- an isolated pair of neutral Fe and Os atoms, lowest electronic state found, relative to the separate atoms: scalar-relativistic MP2 (remark: not checked against measurements; lacks spin-orbit coupling, which matters here; less sure, as one determinant describes the pair poorly) interaction energy at a separation of 1.8 Å -0.039 eV, interaction energy at a separation of 2 Å -1.426 eV
- single gas-phase pair of neutral Zr and Te atoms, zero of energy at infinitely separated atoms, lowest electronic state obtained: scalar-relativistic MP2 (remark: not checked against measurements) interaction energy at a separation of 0.9 Å 383.4 eV, interaction energy at a separation of 1 Å 251.5 eV, interaction energy at a separation of 1.1 Å 169.5 eV, interaction energy at a separation of 1.2 Å 115.4 eV, interaction energy at a separation of 1.3 Å 78.56 eV, interaction energy at a separation of 1.5 Å 35.70 eV
- single gas-phase pair of neutral Se and Bi atoms, zero of energy at infinitely separated atoms, lowest electronic state obtained: scalar-relativistic ωB97M-V (remark: not checked against measurements; lacks spin-orbit coupling, which matters here) interaction energy at a separation of 1.1 Å 160.0 eV, interaction energy at a separation of 1.2 Å 104.4 eV, interaction energy at a separation of 1.3 Å 68.73 eV, interaction energy at a separation of 1.4 Å 45.16 eV, interaction energy at a separation of 1.5 Å 29.21 eV, interaction energy at a separation of 1.6 Å 18.29 eV
- single gas-phase pair of neutral Sc and Tc atoms, zero of energy at infinitely separated atoms, lowest electronic state obtained: scalar-relativistic PBE0 (remark: not checked against measurements) interaction energy at a separation of 0.6 Å 888.6 eV, interaction energy at a separation of 0.7 Å 522.2 eV, interaction energy at a separation of 0.8 Å 300.0 eV, interaction energy at a separation of 0.9 Å 174.4 eV, interaction energy at a separation of 1 Å 103.3 eV, interaction energy at a separation of 1.1 Å 61.39 eV
- single gas-phase pair of neutral C and Fe atoms, zero of energy at infinitely separated atoms, lowest electronic state obtained: scalar-relativistic Hartree-Fock (remark: not checked against measurements) interaction energy at a separation of 1.4 Å 2.832 eV
- an isolated pair of neutral Al and Sn atoms, lowest electronic state found, relative to the separate atoms: scalar-relativistic PBE0 (remark: not checked against measurements; the basis may hold a barely bound electron too tightly) interaction energy at a separation of 0.4 Å 2313.3 eV
- an isolated pair of neutral Sc and As atoms, lowest electronic state found, relative to the separate atoms: scalar-relativistic MP2 (remark: not checked against measurements) interaction energy at a separation of 1.2 Å 46.48 eV, interaction energy at a separation of 1.4 Å 19.63 eV, interaction energy at a separation of 1.5 Å 12.38 eV, interaction energy at a separation of 1.6 Å 7.476 eV, interaction energy at a separation of 1.8 Å 1.085 eV, interaction energy at a separation of 2 Å -1.630 eV
- single gas-phase pair of neutral P and Ba atoms, zero of energy at infinitely separated atoms, lowest electronic state obtained: scalar-relativistic r²SCAN (remark: not checked against measurements) interaction energy at a separation of 1.2 Å 75.68 eV, interaction energy at a separation of 1.3 Å 50.99 eV, interaction energy at a separation of 1.4 Å 33.52 eV, interaction energy at a separation of 1.5 Å 21.69 eV, interaction energy at a separation of 1.6 Å 13.78 eV, interaction energy at a separation of 1.8 Å 4.656 eV
- single gas-phase pair of neutral Ru and Rh atoms, zero of energy at infinitely separated atoms, lowest electronic state obtained: scalar-relativistic LDA (remark: not checked against measurements) interaction energy at a separation of 1.3 Å 35.38 eV, interaction energy at a separation of 1.4 Å 18.53 eV, interaction energy at a separation of 1.5 Å 8.471 eV, interaction energy at a separation of 1.6 Å 2.448 eV, interaction energy at a separation of 1.8 Å -3.227 eV, interaction energy at a separation of 2 Å -4.833 eV
- single gas-phase pair of neutral V and Xe atoms, zero of energy at infinitely separated atoms, lowest electronic state obtained: scalar-relativistic r²SCAN (remark: not checked against measurements; r2SCAN's free V atom has a configuration that isn't the lowest in CCSD(T)) interaction energy at a separation of 2.8 Å 0.051 eV, interaction energy at a separation of 3 Å -0.019 eV
- single gas-phase pair of neutral Na and Rh atoms, zero of energy at infinitely separated atoms, lowest electronic state obtained: scalar-relativistic Hartree-Fock (remark: not checked against measurements) interaction energy at a separation of 0.2 Å 9188.9 eV, interaction energy at a separation of 0.25 Å 5647.3 eV, interaction energy at a separation of 0.3 Å 3684.3 eV, interaction energy at a separation of 0.35 Å 2540.0 eV, interaction energy at a separation of 0.4 Å 1827.4 eV, interaction energy at a separation of 0.45 Å 1332.9 eV
- an isolated pair of neutral Mn and Re atoms, lowest electronic state found, relative to the separate atoms: scalar-relativistic LDA (remark: not checked against measurements) interaction energy at a separation of 0.3 Å 10288.5 eV, interaction energy at a separation of 0.35 Å 6828.7 eV, interaction energy at a separation of 0.4 Å 4624.0 eV, interaction energy at a separation of 0.45 Å 3218.4 eV, interaction energy at a separation of 0.5 Å 2302.9 eV, interaction energy at a separation of 0.6 Å 1242.8 eV